First-principles data

| Crystal | Symmetry | Case | Functional | Remark | Electronic density of states at the Fermi level N(EF) [states/eV per atom] |
|---|---|---|---|---|---|
| cubic perovskite SrNbO3 | Pm-3m | +2.4% biaxial strain in the (001) plane, other dimensions held | GGA-PBE | doubtful: the k-mesh, or the interpolation on it, may be too coarse | 0.271 |